(010)-oriented TiSiN₂O surface in Cc, #9, 8.7 Å film by PBEsol => IP 5.2 eV
α-anhydrous magnesium chloride, 2D slab, 1 layer by PBE+D3(BJ) => IP 8.2 eV
(100)-oriented tetragonal zirconium(IV) oxide surface, 7.2 Å film by PBEsol => IP 5.9 eV
SrCaTi₂O₆, (100) thin film, about 8 Å thick, with S for the outermost O by PBE => IP 7.0 eV
indium monophosphide (InP), (110) thin film, about 12 Å thick by LDA => IP 5.3 eV
BiSbTe₃ in R3m, #160, 2D slab, 1 layer by r2SCAN+rVV10 (remark: doubtful) => IP 5.3 eV
(112̄0)-oriented Ga₃AlN₄ surface in P3m1, #156, 4.8 Å film by PBEsol => IP 5.5 eV
(112̄0)-oriented HCdOCl surface in P6₃mc, #186, 7.3 Å film by LDA => IP 7.4 eV